DFT results

| Crystal | Symmetry | Method | Maximal altermagnetic spin-splitting energy [eV] | Mean altermagnetic band splitting [eV] | Energy of the lowest non-altermagnetic order relative to the lowest altermagnetic order [meV per magnetic atom] |
|---|---|---|---|---|---|
| Li3YMn2Zr2N6 | No. 8 | r2SCAN | 0.35 | 0.092 | 15.1 |